Calculated properties

[Boltzmann equation in PET-MAD, on a structure that the potential relaxed and DFT didn't] MgH2 in P42/mnm, temperature: 300: average lattice thermal conductivity at 300 K from the Boltzmann transport equation with a machine-learned potential = 36.54 W/(m K), lattice thermal conductivity along the most conductive direction at 300 K from the Boltzmann transport equation with a machine-learned potential = 45.03 W/(m K), phonon thermal conductivity κ_ph in the direction where it is lowest, from the Boltzmann equation with an ML potential at 300 K = 32.29 W/(m K), ratio of κ_L along the most conductive direction to that along the least conductive at 300 K (Boltzmann transport, ML interatomic potential) = 1.39, average isotopically pure lattice thermal conductivity at 300 K (BTE, machine-learning potential) = 42.18 W/(m K), average phonon linewidth-to-frequency ratio at 300 K from the Boltzmann transport equation with a machine-learned interatomic potential = 1.01 %
[rev-vdW-DF2] ZnAs2Cl2 in R-3m: D_calc = 3.98 g/cm^3, formation energy with respect to competing phases = 41 meV atom⁻¹
[r2SCAN+rVV10] KAu8Ga14 in I4/mmm: total magnetic moment per atom = 0.0 μ_B/atom
[r2SCAN+rVV10] MoOs3Al2 in P-3m1: volume = 14 Å³/atom
[r²SCAN] ReTc2Si in P4/mmm: bulk modulus = 318 GPa
[fully quasi-harmonic phonons in HSE06 (with r2SCAN's k-mesh correction)] orthorhombic-I ZrO2: average linear thermal expansion coefficient at 300 K (HSE06, full QHA) = 5.6 10⁻⁶/K [measured: ZrO2 (monoclinic (baddeleyite), P21/c): linear thermal expansion coefficient 8 10⁻⁶/K (293 to 1353 K)]
[r²SCAN] Pd2PtAl6 in Immm: D_calc = 6.14 g/cm^3, formation energy with respect to competing phases = 30 meV atom⁻¹, E_coh per atom = 4.68 eV atom⁻¹, N(E_F) = 0.36 per eV per atom
[rev-vdW-DF2] 1T-GeS2 in P-3m1: D_calc = 3.81 g/cm^3, formation energy with respect to competing phases = 87 meV atom⁻¹ [measured: GeS2 (orthorhombic, Fdd2): density 2.94 g/cm³ (287 K)]